Compound & Symmetry & Case & Method & Remark & Result \\
\hline
Ni2AgZnF8 & Cmmm & - & TM & not the ground state & maximum local spin moment 1.652 μ_B \\
TaPd3 & P21/m & Ni replacing Pd (site 4 of 4), 1 in every 24 substituted & PET-OMat-S (machine-learned potential) & - & substitution energy E_sub 0.42 eV \\
Nb2Rh & I4/mcm & - & GGA-PBEsol & - & atomic volume 16.7 Å^3/atom \\
YU3Bi4 & Pm-3m & - & HSE & - & calculated Eg 0.00 eV \\
ZrIrCo4 & F-43m & Rh replacing Co, 1 in every 16 substituted & optB88-vdW & - & density of states within about 0.4 eV of the Fermi energy 1.344 states/eV per atom; spin polarisation near the Fermi level -53.17 %; net spin magnetisation per cell 22.54 μ_B; maximum local spin moment 1.429 μ_B \\
HfNbCSn & - & thin (10-10)-oriented layer, t ≈ 8 Å, outermost Sn atoms replaced with Al & HISS & - & density of states within about 0.2 eV of the Fermi energy 0.554 states/eV per atom \\
(010) Ga6P2As3Sb surface & Cm & 17.9 Å thin film & GGA-PBEsol & - & valence band maximum below the vacuum level 4.77 eV \\
(100) PuOF surface & P4/nmm & 9.8 Å thin film & r²SCAN & - & valence band maximum below the vacuum level 2.01 eV \\